Compound	Symmetry	System	Functional	Remark	Formation energy [eV atom⁻¹]
Zr3Bi	P63/mmc	-	MS2	doubtful: it includes the strain energy of another functional's geometry	-0.27
NbMoV2Se8	Pmmm	-	DFT-PBEsol	doubtful: it includes the strain energy of another functional's geometry	-0.49
YSc₂In₂N₅	Imm2	-	PET-MAD-S 1.6+D3(BJ) (machine-learned potential)	-	-1.31
GeSiO₄	I-4	-	MS2	doubtful: it includes the strain energy of another functional's geometry	-2.14
ZrGa	Pnma	-	DFT (LDA)	doubtful: it includes the strain energy of another functional's geometry	-0.70
AgCu₃Ni₂Sn₂	R3m	-	MACE-MPA-0 (machine-learned potential)	-	0.05
Hf2N2O	I4/mmm	-	DFT-PBEsol	-	-2.34
SnSiC₂	P3m1	ordering with P3m1 symmetry, 12% of pairs unlike	DFT-PBEsol	-	0.41